Simulation summary

Formula  Symmetry  System  Theory  Total magnetic moment per atom [μB per atom]
Rb2MoOCl5  I4mm  +2% (110) biaxial strain  DFT-r2SCAN  0.11
Ru4IrCo  P3m1  -1.6% uniaxial strain along [11-20]  BEEF-vdW  0.24
TiAg2Al  P4/mmm  -  DFT-HSE06  0.33
ZnFeIr2  Fm-3m  -  DFT (LDA)  1.00